1. tetragonal Zn$_4$Mg$_8$Ba (No. 139): DFT (r2SCAN) formation energy -0.11 eV/atom
2. monoclinic Ga$_3$Cr$_4$Nb$_2$C$_3$ (No. 15): DFT (r2SCAN) formation energy -0.28 eV/atom
3. Rb2CeI4Cl2 (C2/m): r2SCAN+rVV10 formation energy -1.79 eV/atom
4. tetragonal Rh$_2$CoHf$_3$ (No. 123): DFT (r2SCAN) formation energy -0.73 eV/atom